Computed values

Q: What does MACE-MPA-0 (machine-learned potential) give for TaMo3C4 (space group Pm-3m)?
A: The volume per atom is 10.7 A^3/atom.

Q: What does MACE-MPA-0 (machine-learned potential) give for TiSi (titanium monosilicide) (space group Cmmm, orthorhombic)?
A: The volume per atom is 14.4 A^3/atom.